First-principles data

Within DFT-LDA, a neutral Al vacancy (site 3 of 6) in Ti4NiAgAl6 [Imm2] (24-atom cell, from the pure elements) (remark: doubtful: it includes the strain energy of another functional's geometry) is found to have a formation energy of 2.50 eV.
A Pd atom occupying an Ir lattice site (Pd_Ir) in cubic ZrIr2Zn [Fm-3m] (on 1 of 16 sublattice sites) was studied in HSE06 hybrid DFT, where its density of states within about 0.4 eV of the Fermi level equals 0.184 states/eV per atom.
Within DFT-LDA, monoclinic SnGeSTe [Pm] is found to have a hole mass (harmonic mean over directions) of 0.248 m_e.
A vanadium atom occupying a Ti lattice site (site 1 of 3) in tetragonal HfTi3C2N2 [P4mm] (on 1 of 12 sublattice sites) was studied in r2SCAN meta-GGA, where its density of states within about 0.4 eV of the Fermi level equals 0.277 states/eV per atom and its spin polarisation near the Fermi level equals 2.40 %.
The (001) facet of monoclinic Sc3Te4 [C2/m] (6.3 Å thick film) was studied in HSE06 hybrid DFT, where its computed band gap equals 0.00 eV.
A neutral vacancy on the Mg sublattice (V_Mg) (site 3 of 3) in monoclinic ordered Mg0.75Zn0.25O [C2/m] (supercell size: 32 atoms) was studied in HSE06 hybrid DFT, where its computed widest gap near the Fermi level equals 3.181 eV, its computed gap between filled and empty levels equals 0.304 eV, its net spin moment of the cell equals 0.000 μB and its largest spin moment on one atom equals 0.372 μB.
rhombohedral Ta2CrFe3 [R-3m] was studied in AM05, where its net magnetic moment equals 0.17 μB/atom.
Within MS-B86bl, neutral Ru on the Pt site (Ru_Pt) (5-fold site) in tetragonal Ca2RuPt3Si4 [P-4m2] (30-atom cell, chemical potentials of the pure elements) (remark: doubtful: it includes the strain energy of another functional's geometry) is found to have a formation energy of 1.39 eV.
Within r2SCAN meta-GGA, the (100) facet of tetragonal SrCo2N2 [I4/mcm] (6.0 Å thick film) (remark: doubtful: the gap is so narrow that the bands may be crossed or inverted) is found to have a computed band gap of 0.03 eV.
Within HSE06 hybrid DFT, a neutral Ta vacancy in Ta2RuSi2 [C2/m] (30-atom cell) is found to have a computed gap between filled and empty levels of 0.000 eV.
tetragonal Ta2VSi2 [P4/mbm] was studied in DFT (PBEsol) (remark: without LO-TO splitting), where its highest zone-center phonon frequency equals 503 cm-1.
Within MACE-MPA-0 (machine-learned potential), tetragonal CaFePN [P4/nmm] (remark: without LO-TO splitting) is found to have a highest zone-center phonon frequency of 1009 cm-1.